[HSE06 on r2SCAN geometries] non-crystalline In-Ga oxide of metal composition In:Ga = 3:1, O atom (bonded to 2 In and 1 Ga; 2.77 Å from the defect) at interstitial H (charge -1; as H on metal; nearest metals In at 1.9 Å, In at 2.0 Å, In at 3.2 Å, In at 3.4 Å and In at 3.5 Å) (remark: such values missed their lab check; a learned potential made the glass; usually not the lowest form at this charge): quadrupole coupling C_Q of ¹⁷O = 4.48 MHz
[LAK on r2SCAN geometries] amorphous 2:1:3 indium-gallium-zinc oxide, O atom (of a hydroxyl; neighbours Zn at 2.01 Å (which has 4 O), Zn at 2.02 Å (4 O), Zn at 2.04 Å (4 O); H at 0.979 Å; 0.98 Å from the defect) at interstitial H (charge +1; as a hydroxyl; nearest metals Zn at 2.5 Å, Zn at 2.5 Å, In at 2.7 Å, Zn at 2.7 Å and In at 3.0 Å) (remark: such values missed their lab check; a learned potential made the glass): quadrupole coupling C_Q of ¹⁷O = -5.84 MHz, field-gradient asymmetry η = 0.46
[HSE06 on r2SCAN geometries] amorphous Ga-Zn oxide (Ga:Zn = 1:2), O atom (bonded to 1 Ga and 3 Zn at 1.88 to 2.06 Å), defect-free, quenched sample 2 (remark: such values missed their lab check; a learned potential made the glass; the sign means little, as η is near 1): quadrupole coupling C_Q of ¹⁷O = -2.54 MHz
[LAK on r2SCAN geometries] amorphous In-Zn oxide (In:Zn = 2:1), O atom (bonded to 2 In and 2 Zn; 2.79 Å from the defect) at interstitial H (charge -1; as H on metal; nearest metals Zn at 1.6 Å, Zn at 1.7 Å, In at 3.0 Å, Zn at 3.3 Å and In at 3.4 Å) (remark: such values missed their lab check; a learned potential made the glass; usually not the lowest form at this charge): quadrupole coupling C_Q of ¹⁷O = -0.46 MHz
[r²SCAN] amorphous 10:1:1 indium-gallium-zinc oxide, O atom (bonded to 3 In and 1 Zn; 3.14 Å from the defect) at interstitial H (charge -1; as a hydroxyl; nearest metals In at 2.5 Å, In at 2.6 Å, In at 2.8 Å, In at 2.8 Å and Zn at 3.4 Å) (remark: such values missed their lab check; a learned potential made the glass; it may ionize in a larger cell; metals trap two of the electrons, and in HSE06 such forms are almost never as stable as charge +1): quadrupole coupling C_Q of ¹⁷O = 2.12 MHz, field-gradient asymmetry η = 0.78
[r²SCAN] amorphous InGaZnO4 (cooled at 3 K/ps), O atom (bonded to 2 In and 3 Zn; to 2 In and 2 Zn without the defect; 2.48 Å from the defect) at an O vacancy holding one H (charge +1; as H on metal; the missing O was bonded to 1 In, 1 Ga and 2 Zn; nearest metals Zn at 1.7 Å, Zn at 1.8 Å, Ga at 2.1 Å, In at 3.0 Å and Zn at 3.2 Å) (remark: such values missed their lab check; a learned potential made the glass; includes a lasting rearrangement of the glass): quadrupole coupling C_Q of ¹⁷O = 1.85 MHz, field-gradient asymmetry η = 0.87
[LAK on r2SCAN geometries] amorphous In-Ga oxide (In:Ga = 1:5), O atom (bonded to 3 Ga; 3.45 Å from the defect) at interstitial H (charge -1; as a hydroxyl; nearest metals Ga at 2.5 Å, Ga at 2.5 Å, Ga at 2.7 Å, Ga at 3.0 Å and Ga at 3.1 Å) (remark: such values missed their lab check; a learned potential made the glass; metals trap two of the electrons, and in HSE06 such forms are almost never as stable as charge +1; includes a lasting rearrangement of the glass): quadrupole coupling C_Q of ¹⁷O = 3.97 MHz
[LAK on r2SCAN geometries] amorphous In-Ga-Zn oxide (In:Ga:Zn = 5:1:6), O atom (bonded to 3 In and 1 Zn; 2.44 Å from the defect) at an O vacancy holding two H (charge 0; as two H on metals; the missing O was bonded to 1 In and 3 Zn; nearest metals Zn at 1.9 Å, Zn at 1.9 Å, In at 2.1 Å, Zn at 2.2 Å and In at 3.6 Å) (remark: such values missed their lab check; a learned potential made the glass): quadrupole coupling C_Q of ¹⁷O = 2.86 MHz
[LAK on r2SCAN geometries] amorphous 3:1:1 indium-gallium-zinc oxide, O atom (bonded to 2 In and 1 Zn; 3.29 Å from the defect) at an O vacancy holding one H (charge +1; as H on metal; the missing O was bonded to 1 In and 3 Zn; nearest metals Zn at 2.0 Å, Zn at 2.1 Å, Zn at 2.4 Å, In at 2.5 Å and In at 3.0 Å) (remark: such values missed their lab check; a learned potential made the glass): quadrupole coupling C_Q of ¹⁷O = 3.20 MHz
[LAK on r2SCAN geometries] amorphous 1:1:4 indium-gallium-zinc oxide, O atom (of a hydroxyl; neighbours Ga at 1.89 Å (which has 4 O), Zn at 2.05 Å (3 O), Zn at 2.26 Å (5 O); H at 0.976 Å; 0.98 Å from the defect) at interstitial H (charge -1; as a hydroxyl; nearest metals Zn at 2.4 Å, Zn at 2.5 Å, Ga at 2.5 Å, Ga at 2.8 Å and In at 3.2 Å) (remark: such values missed their lab check; a learned potential made the glass; it may ionize in a larger cell; metals trap two of the electrons, and in HSE06 such forms are almost never as stable as charge +1; includes a lasting rearrangement of the glass): quadrupole coupling C_Q of ¹⁷O = -5.55 MHz, field-gradient asymmetry η = 0.43
[r²SCAN] am-In2O3, O atom (bonded to 4 In; 3.04 Å from the defect) at interstitial H (charge -1; as H on metal; nearest metals In at 1.9 Å, In at 2.0 Å, In at 2.8 Å, In at 2.8 Å and In at 3.1 Å) (remark: such values missed their lab check; a learned potential made the glass; usually not the lowest form at this charge; includes a lasting rearrangement of the glass): quadrupole coupling C_Q of ¹⁷O = -2.32 MHz, field-gradient asymmetry η = 0.18
[r²SCAN] amorphous 3:1:2 indium-gallium-zinc oxide, O atom (bonded to 2 In and 1 Zn at 2.03 to 2.24 Å), defect-free, quenched sample 2 (remark: such values missed their lab check; a learned potential made the glass): quadrupole coupling C_Q of ¹⁷O = -2.47 MHz, field-gradient asymmetry η = 0.27
[r²SCAN] amorphous 4:2:3 indium-gallium-zinc oxide, O atom (bonded to 1 In and 2 Ga; 2.65 Å from the defect) at interstitial H (charge -1; as H on metal; nearest metals In at 1.8 Å, Ga at 2.3 Å, Ga at 2.7 Å, Zn at 2.8 Å and Zn at 3.0 Å) (remark: such values missed their lab check; a learned potential made the glass; usually not the lowest form at this charge): quadrupole coupling C_Q of ¹⁷O = 6.54 MHz, field-gradient asymmetry η = 0.20
[r²SCAN] amorphous 2:1:1 indium-gallium-zinc oxide, O atom (bonded to 3 In and 1 Zn; 3.63 Å from the defect) at an O vacancy (charge 0; the missing O was bonded to 4 In; nearest metals In at 1.7 Å, In at 1.9 Å, In at 2.4 Å, In at 2.7 Å and In at 3.6 Å) (remark: such values missed their lab check; a learned potential made the glass): quadrupole coupling C_Q of ¹⁷O = -3.71 MHz, field-gradient asymmetry η = 0.45
[r²SCAN] amorphous In-Zn oxide (In:Zn = 1:1), O atom (of a hydroxyl; neighbours Zn at 1.99 Å (which has 4 O), In at 2.19 Å (4 O), In at 2.35 Å (6 O); H at 1.010 Å; 1.01 Å from the defect) at an O vacancy holding two H (charge +2; as one H on metal and a hydroxyl; the missing O was bonded to 2 In and 1 Zn; nearest metals Zn at 1.9 Å, In at 2.0 Å, In at 2.3 Å, In at 3.2 Å and In at 3.4 Å) (remark: such values missed their lab check; a learned potential made the glass): quadrupole coupling C_Q of ¹⁷O = -3.98 MHz, field-gradient asymmetry η = 0.49
[LAK on r2SCAN geometries] amorphous 1:1:2 indium-gallium-zinc oxide, O atom (bonded to 3 In and 1 Zn; to 2 In and 1 Zn without the defect; 3.44 Å from the defect) at interstitial H (charge +1; as a hydroxyl; nearest metals Zn at 2.6 Å, In at 2.6 Å, In at 2.8 Å, Zn at 2.8 Å and Ga at 3.0 Å) (remark: such values missed their lab check; a learned potential made the glass): quadrupole coupling C_Q of ¹⁷O = 1.88 MHz
[r2SCAN with semicore states] amorphous In-Ga-Zn oxide (In:Ga:Zn = 1:2:1), O atom (bonded to 1 In, 1 Ga and 2 Zn at 1.90 to 2.21 Å), defect-free, quenched sample 4 (remark: such values missed their lab check; a learned potential made the glass): quadrupole coupling C_Q of ¹⁷O = 2.69 MHz
[r²SCAN] amorphous In-Ga oxide (In:Ga = 2:1), O atom (bonded to 1 In and 2 Ga at 1.84 to 2.18 Å), defect-free, quenched sample 1 (remark: such values missed their lab check; a learned potential made the glass): quadrupole coupling C_Q of ¹⁷O = 3.87 MHz, field-gradient asymmetry η = 0.54
[HSE06 on r2SCAN geometries] amorphous 2:2:1 indium-gallium-zinc oxide, O atom (bonded to 1 In and 3 Ga; 3.90 Å from the defect) at interstitial H (charge -1; as a hydroxyl; nearest metals Zn at 2.5 Å, In at 2.7 Å, In at 2.8 Å, Ga at 2.9 Å and Zn at 2.9 Å) (remark: such values missed their lab check; a learned potential made the glass; it may ionize in a larger cell; metals trap two of the electrons, and in HSE06 such forms are almost never as stable as charge +1; includes a lasting rearrangement of the glass): quadrupole coupling C_Q of ¹⁷O = 2.27 MHz